Simulation summary

| crystal | method | remark | result |
|---|---|---|---|
| rhombohedral YOF(0001) on hexagonal BaAgSb(0001) | r²SCAN+rVV10 | - | work of separation 0.267 J/m²; shortest distance across 2.86 Å; interface dipole 0.150 eV |
| orthorhombic Si₂N₂O(010) on rhombohedral Ba₂PCl(101̄4) | r²SCAN+rVV10 | - | work of separation 2.42 J/m²; shortest distance across 2.18 Å; interface dipole 1.11 eV |
| sodalite-type Ca₄Al₆O₁₃(100) on tetragonal CaHI(001) | r²SCAN+rVV10 | - | work of separation 0.330 J/m²; shortest distance across 2.27 Å; interface dipole -1.15 eV |
| fcc Ag(100) on tetragonal BaWO₄(001) | r²SCAN+rVV10 | this method failed a lab check: work of separation | work of separation 0.535 J/m² |
| cubic Ni₃Ge(110) on orthorhombic Ge₂ON₂(110) | r²SCAN+rVV10 | this method failed a lab check: work of separation | work of separation 2.53 J/m² |
| monoclinic ZrTe₃(001) on α-Pt₂Si(100), coincidence cell 3 | r²SCAN+rVV10 | - | work of separation 0.965 J/m²; shortest distance across 2.71 Å; contact potential -0.407 eV |
| I-42d CuPN2(101) on C2/m SrBi2O4(100) | r²SCAN+rVV10 | - | work of separation 0.637 J/m²; shortest distance across 1.92 Å; interface dipole 1.11 eV |
| two-layer Ni₂PTe₂ | r²SCAN+rVV10 | this method failed a lab check: work of separation | work of separation 0.365 J/m² |
| cubic RbBr(100) on cubic BaSe(100) | r²SCAN+rVV10 | - | work of separation 0.524 J/m²; shortest distance across 3.39 Å; interface dipole -0.675 eV |
| cubic ScSe(100) on tetragonal Sr₂TiO₄(001), coincidence cell 2 | r²SCAN+rVV10 | this method failed a lab check: work of separation | work of separation 0.851 J/m² |
| monoclinic As₂Te₃(001) on monoclinic BiVO₄(110) | r²SCAN+rVV10 | - | work of separation 0.291 J/m²; shortest distance across 1.90 Å; interface dipole 0.648 eV |
| orthorhombic Ru₂Si(001) on bcc W(100), coincidence cell 3 | r²SCAN+rVV10 | - | work of separation 5.44 J/m²; shortest distance across 2.37 Å; contact potential 0.388 eV |
| monoclinic ZnSiO₃(100) on rhombohedral Al₂O₃(011̄2) | r²SCAN+rVV10 | - | work of separation 1.81 J/m²; shortest distance across 1.89 Å; interface dipole -1.31 eV |
| P-3m1 CaZn2As2(0001) on P63/mmc MoTe2(0001) | r²SCAN+rVV10 | - | work of separation 0.381 J/m²; shortest distance across 3.26 Å; interface dipole 0.284 eV |
| R32 Ni3Se2(10-11) on P63mc MoN(10-10) | r²SCAN+rVV10 | - | work of separation 1.81 J/m²; shortest distance across 1.89 Å |
| orthorhombic Nb₃B₄(001) on hexagonal AlN(112̄0), coincidence cell 2 | r²SCAN+rVV10 | this method failed a lab check: work of separation | work of separation 2.62 J/m² |